First-principles data

Crystal; Symmetry; Method; B0 [GPa]
YSc2InN4; P4/mmm, no. 123; PBE; 175